Calculated properties

When the aqueous cleavage of the Si-O bond of Si(C3H7)(OH)2-OSiH3 (a cluster model of a low-k film or a silane's monolayer) by water (helped by H3PO4) (3 extra explicit H2O, [etchant] = 1 M, associative pathway) is calculated with r2SCAN-D4/SMD//B3LYP-D4 (remark: this method missed its lab check), the Gibbs free energy of the reactant complex relative to the separated reactants at 25 °C is 25.8 kJ mol⁻¹, the Gibbs energy of activation Δ‡G for TS1 measured from the isolated reactants (formation of the Si-O bond, 25 °C) is 85.1 kJ mol⁻¹, the ΔG of the adduct intermediate with respect to the separate reactants at 25 °C is 71.0 kJ mol⁻¹, the ΔG(TS2, Si–O cleavage + 2 H transfers) vs. separated reactants at 25 °C is 86.5 kJ mol⁻¹ and the G(product complex) − G(separated reactants) at 25 °C is 34.0 kJ mol⁻¹.
When a short-circuited Ru(0001)/wurtzite GaN(0001)/Ru(0001) capacitor (8 cation planes thick, hcp Ru strained to fit the film, abrupt single-domain model) is calculated with r2SCAN+rVV10 (remark: not checked against measurements), the minimum principal strain of the electrode matched to the film (tensile positive) is 2.1 % and the major principal strain imposed on the electrode to fit the film (positive in tension) is 2.1 %.
When the step in which adsorbed CH₃C(CH)(CH₃)NH₂ and adsorbed O react to give adsorbed CH₃C(C)(CH₃)NH₂ and adsorbed OH on Mo(110) is calculated with RPBE//rev-vdW-DF2, the E_a relative to separately adsorbed reactants is 1.31 eV.
We ran r2SCAN on interstitial C at the coincidence interface of NiAl(110) with bcc Ta(110) (0.70 nm² of interface per solute atom, supercell with 2:3 surface cells, rotation angle 0°, in-plane strains in Ta of 0.1% and 0.1%) (remark: not checked against measurements; an idealized interface, with no sites tried inside the Ta; the conductor would break within itself first) and found that its free-surface segregation energy from an interstitial site in bulk NiAl (negative if bound) (solute on the Ta fracture surface) is -4.41 eV.
When the etch step *RuOF2 + *F → RuOF3(g) (the Ru is an adatom, and takes F from the terrace) on Ru(0001) with 4.0×10¹⁴ F/cm² on its terrace (surface unit cell of 1.01 nm²) is calculated with rev-vdW-DF2//r2SCAN+rVV10 (remark: not checked against measurements; other bonds change too; the open-shell product is less sure), the ΔE_rxn (to separated products) is 4.55 eV, the product desorption energy is 4.49 eV and the E_des of the product from its lowest-energy adsorbed state found is 4.31 eV.
When Mn on Mo's site in 2H-MoS2 in P63/mmc is calculated with r2SCAN+rVV10, the Bader charge of the Mn atom in charge state 0 is 1.07 e, the Bader charge of the Mn atom in charge state -1 is 1.10 e and the Bader charge of the Mn atom in charge state -2 is 1.14 e.
When a single F_Si defect 0.5 Å beneath the Si-terminated t-WSi₂(112) surface (fluorine relaxes away from the ideal site) is calculated with RPBE on rescaled rev-vdW-DF2 geometries (remark: the same calculation in rev-vdW-DF2 missed its lab check on pure metals; a whole plane shifted sideways, so it may depend on the slab's size; metastable, as the impurity lies lower away from the site), the substitution energy ΔE_sub (F source: HF gas minus 0.5 H₂, Si sink: solid Si) is 0.13 eV and the E_seg (vs. equivalent site 4.4 Å deep, negative when this site is preferred) is -3.62 eV.
We ran r2SCAN+rVV10 on one NH3 molecule in normal-density amorphous SiO₂ generated by bond switching (saddle point at a single cell's diffusion bottleneck, in an Si9O9 ring, centered 2.46 Å from the closest atom of the guest-free glass, closest contact d(H–O) = 2.33 Å) (remark: the glass is a bond-switching model) and found that its highest harmonic eigenfrequency of the guest with the glass immobilised is 3570 1/cm, its rigid-host harmonic frequency ω of guest mode 2 (in descending order of frequency) is 3560 1/cm, its 3rd highest harmonic eigenfrequency of the guest with the glass immobilised is 3450 1/cm, its harmonic vibrational frequency of the guest's 4th highest mode with the glass atoms frozen is 1660 1/cm, its harmonic vibrational frequency of the guest's 5th highest mode with the glass atoms frozen is 1640 1/cm and its harmonic vibrational frequency of the guest's 6th highest mode with the glass atoms frozen is 1150 1/cm.
We ran LDA on r2SCAN+rVV10 geometries on an isolated slab with 2 metal-atom layers built from bulk Fm-3m ZrO₂ in the (111) orientation (bare surfaces, constrained to its original symmetry) (remark: not checked against measurements) and found that its energy of the uncleaved crystal above the bulk monoclinic phase (space group P21/c) is 94.9 meV per cation.
When gaseous TiCl3(OiPr) (name: trichloro(isopropoxo)titanium) is calculated with B2GP-PLYP-D3(BJ)//ωB97X-D3(BJ) (remark: not checked against measurements; the ion is at best metastable), the adiabatic ionization energy is 10.21 eV.
When CoLaGe₃ in I4mm (after r2SCAN structural relaxation) is calculated with PBEsol + Boltzmann transport with a constant relaxation time (remark: the same calculation in r2SCAN missed its lab check on Hall coefficients for a constant mean free path), the ordinary Hall coefficient R_0 at 295 K in a weak field parallel to a (negative for electron-like carriers) is 2.88 ×10⁻¹⁰ m³/C, the ordinary part of the weak-field Hall coefficient at 295 K for H//c (R_H < 0 if electron-like) is 3.56 ×10⁻¹⁰ m³/C and the orientationally averaged weak-field ordinary Hall coefficient at 295 K is 3.10 ×10⁻¹⁰ m³/C.
We ran HSE06 on an oxygen vacancy in a stack of a-HfO₂ between two TaN(001) electrodes (3.7 angstrom from the electrode's outer atomic plane at interface no. 2, inside non-crystalline HfO₂, bonding partners 3 Hf, 8.0×10¹³ per square centimetre) (remark: one site in one model) and found that its number of electrons the electrode gains from the defect, from Bader analysis is 0.01 and its d_min(Hf–Hf) across the vacancy is 3.17 Å.
We ran RPBE//rev-vdW-DF2 on HF(a) + O(a) → OH(a) + F(a) on Ir(111) (remark: not checked against measurements) and found that its Δ_rE for separately adsorbed species is 0.35 eV.
When Si on the Mo site (Si_Mo) in Mo₃Si in Pm3̄n is calculated with PBEsol + dilute-defect thermodynamics (remark: not checked against measurements), the effective defect formation energy in the stoichiometric compound at low temperature is 1.86 eV.
We ran ωB97M-V//ωB97X-D3(BJ) on the gas-phase ion-pair formation e⁻ + SbCl2(NMe2) → SbCl2⁻ + NMe2⁺ + e⁻ (remark: not checked against measurements; a ground state's spin is unsure; the ion is taken intact, though it has a lower isomer) and found that its thermochemical threshold at 0 K is 9.30 eV.
When a free-standing α-Al₂O₃(0001) slab (corundum, R3̄c) with 8 cation layers (Miller indices refer to a 4.8 × 4.8 × 13.0 Å cell, 1 O per 20 Å² cell on each surface replaced by 2 Cl each) is calculated with r2SCAN+rVV10 (remark: not checked against measurements), the cation Bader charge averaged over cation layer 1 on both sides (layer 1 = outermost) is 2.48 e, the cation Bader charge averaged over cation layer 2 on both sides (layer 1 = outermost) is 2.51 e, the cation Bader charge averaged over cation layer 3 on both sides (layer 1 = outermost) is 2.52 e and the cation Bader charge averaged over cation layer 4 on both sides (layer 1 = outermost) is 2.52 e.
When the recoil ejection of SiCl from the surface of H-capped Si(111) (one H per first-layer Si) functionalized with 5.2 Cl per nm² by displacement of H (recoil: 8.998 eV to whole SiCl, direction: outward normal, Si-Si bonds to surface: 3, depth of group's Si below highest atom: 2.07 Å, cell: 1.15 nm², temperature: 0 K, one trajectory) is calculated with r2SCAN molecular dynamics, the PE gain (t = 129.84 fs) is 7.05 eV.
We ran LAK on r2SCAN geometries on a Zn atom (neighbours O at 1.90, 2.02, 2.04 and 2.32 Å; H at 1.78 Å; nearest metal Zn at 2.93 Å; 1.78 Å from the defect) at an O vacancy holding two H (charge +1; as two H on metals; the missing O was bonded to 2 In, 1 Ga and 1 Zn; nearest metals Ga at 2.1 Å, In at 2.2 Å, Zn at 2.3 Å, In at 2.5 Å and Zn at 3.2 Å) in amorphous InGaZnO4 (remark: a learned potential made the glass; the structure isn't a minimum in HSE06; this form is never the stable one in HSE06) and found that its s-projected atomic spin population (PAW sphere) is -0.007 electrons, its spin-up minus spin-down p occupancy of the atom's PAW sphere is 0.007 electrons and its d spin density integrated over the atom's PAW sphere is 0.054 electrons.
We ran rev-vdW-DF2 on the formation of HCHO* and an adsorbed hydrogen atom from CH₃O* on silicon-terminated C49-type TiSi₂(021) (Miller indices for a < c < b) (remark: not checked against measurements; the surface itself rearranges) and found that its Δ_rE for separately adsorbed species is 0.40 eV.
When the gas-phase dissociative electron attachment e⁻ + RhF2(OH) → RhF2 + OH⁻ is calculated with PBE0-D3(BJ)//ωB97X-D3(BJ) (remark: not checked against measurements), the thermochemical threshold at 0 K is 0.41 eV.
We ran r2SCAN+rVV10 on ClF₃ on the unpassivated, Ti-terminated (111) surface of TiN (coverage 1.08 per nm², reacted: split into Cl (on Ti) and 3 × F (on Ti), 3 Cl-F bonds opened) (remark: this method missed its lab check; may include a change of the slab's magnetic state; the slab's magnetism is unchecked; the slab's magnetism is probably much exaggerated) and found that its reactive adsorption energy relative to the gas-phase molecule (negative = exothermic) is -18.74 eV.
We ran HSE06 on a regular Si-O bond near the interface of SiO2 on Si(001) (0.7 Å into the amorphous SiO2 from interface 1, total charge 0, reaction: among the atoms of Si-O + H2O, a step that breaks O-H and forms Si-O and O-H) (remark: one path at one site in one model; a more direct path may be much lower; not checked against measurements) and found that its reverse activation energy is 0.35 eV.
When the 180° ferroelectric domain wall parallel to (010) in the polar orthorhombic (Pca2_1) phase of Hf₀.₉₅₈Si₀.₀₄₂O₂ (tetragonal distortion of equal sign in both domains, polar layers at the same height, 1 random configuration, cell size 216 sites) is calculated with r2SCAN on r2SCAN+rVV10 geometries (remark: not checked against measurements; the walls aren't all flat), the domain wall energy per unit area is 114 mJ/m² and the mean barrier for the wall to move one step, held flat (with oxygen staying in its cation tetrahedron) is 103 mJ/m².
When the reaction MoOCl4 → MoOCl3* + Cl* at a full inhibitor layer of trimethoxy(propyl)silane (bound by Si(nPr)(OMe)3 → SiC5H13O2* + CH2O* + ½ H2; 2.0 per nm²), less one molecule per cell, on bare W(110) (1.48 nm² cell, gas at 10 Pa) is calculated with transition-state theory on rev-vdW-DF2//r2SCAN+rVV10 (remark: not checked against measurements; an unconfirmed saddle; other bonds change too; the product can fall back, so it assumes a further step that takes 1 s; the reference layer relaxed to a lower form; with estimated vibrations), the log10 of the net turnover frequency in s⁻¹ at 250 °C, neglecting competing reactions is 3.9, the log10 of the net turnover frequency in s⁻¹ at 400 °C, neglecting competing reactions is 3.3 and the log10 of the net turnover frequency in s⁻¹ at 550 °C, neglecting competing reactions is 2.7.
When aluminum substituted for nickel at the (011) twin boundary in MnP-structured NiSi (Ni-site substitution, d = 2.7 Å from the GB plane, GB area per solute 0.66 nm²) is calculated with r2SCAN (remark: not checked against measurements), the impurity segregation energy with respect to a substitutional lattice site in bulk NiSi (negative if bound) is -0.08 eV.
When one nitrogen atom introduced into the amorphous Ti₄₂Si₈N₅₀ structure (in one cell, at the highest saddle of the easiest endless path, with nearby atoms Ti 1.89, Ti 1.99, Si 2.21 Å away, without zero-point energy) is calculated with RPBE on rescaled r2SCAN geometries (remark: not checked against measurements; the glass itself settled at a site, which makes this unsure; exchange with the host's own atoms wasn't searched, and may be easier; for H in metallic glasses such barriers are mostly above the measured ones; a learned potential made the glass), the activation energy of the diffusion coefficient is 3.33 eV.
We ran r2SCAN with semicore states on an O atom (bonded to 3 Ga at 1.84 to 1.99 Å) in Ga₂O₃ in the amorphous state (quenched structure 1, no defects) (remark: such values missed their lab check; a learned potential made the glass; the sign means little, as η is near 1) and found that its C_Q(¹⁷O) is -2.86 MHz.
We ran one-shot HSE06 on r2SCAN+rVV10 orbitals and geometries on a free-standing (0001) film of 2 cation layers cut from wurtzite (P63mc) GaN (2×2 cell, with 1 × (N³⁻ added on the positive face and N³⁻ taken off on the negative face) per 35 Å² cell, faces named by its polarization as cut) (remark: not checked against measurements; the film left that phase as it relaxed, and what it became depends on the search; the phase may yet survive in DFT) and found that its surface excess energy per unit area relative to the parent crystal, averaged over both sides is 2.293 J/m² and its ΔE vs. bulk WZ (P63mc) is 1257.3 meV per cation.
We ran ωB97M-V//PBE0-D3(BJ) on the gas-phase reaction [AlH2(OH)]2 → 2 AlH2(OH) (remark: not checked against measurements) and found that its enthalpy change of dissociation at 298 K is 229.7 kJ mol⁻¹, its G(products) − G(reactants) at 298 K and 1 bar is 175 kJ mol⁻¹, its G(products) − G(reactants) at 500 K and 1 bar is 138 kJ mol⁻¹ and its G(products) − G(reactants) at 700 K and 1 bar is 102 kJ mol⁻¹.
When In(acac)3 adsorbed on hydroxylated wurtzite ZnO(0001), with 5.6 bridging OH per nm² (coverage 0.69 × 10¹⁴ cm⁻², molecular state) is calculated with RPBE-D3//r2SCAN+rVV10 (remark: not checked against measurements; partly dissociated, with a bond stretched by over 18%; the slab has an unscreened polarization field; a bond of the surface opens), the adsorption energy, defined as E(adsorbate/surface) − E(surface) − E(free adsorbate) is -2.35 eV.
We ran r2SCAN on cubic SiC (3C, F-43m) with 3.12% of the carbon atoms replaced by bismuth (1.5×10²¹ cm⁻³) (periodic impurity array (q = 0), undoped r2SCAN latt. params., site sym. -43m) (remark: not checked against measurements) and found that its interatomic distance from Bi averaged over its first nearest neighbors (1NN) is 2.344 Å, its Bi displacement from the substitutional site is 0.00 Å and its mean undoped-host bond length at the substitution site is 1.887 Å.
When the third transition state in the aqueous cleavage of the B-O bond of B(OH)2-OSi(OH)3 (a cluster model of borosilicate glass) by two HF (3 further explicit waters, etchant at 1 mol/L, its parts already together, associative path; at this point: B-O breaks and 3 H transfers) is calculated with ωB97M-V/SMD//B3LYP-D4, the bond order (Wiberg) of the B–O linkage to the departing fragment is 0.28, the intrinsic atomic orbital partial charge on the central boron atom is 1.01 e and the q_IAO(leaving O) is -0.83 e.